DFT results

| compound | method | remark | adsorption energy difference between the foot of the step and the terrace (step minus terrace, negative if the step is favored) [eV] |
|---|---|---|---|
| isolated Ru adatom at the A-type step (square microfacet) of Ru(0001), with every third edge site occupied by Ta | r²SCAN+rVV10 | the program warned about an electronic state; the slab's magnetism may be an artefact; the added element's arrangement is assumed | -1.274 |
| single Rh adatom at a B-type step on Rh(111) with 50% Si in the edge row, at every other site | PBEsol | the added element's arrangement is assumed | -1.240 |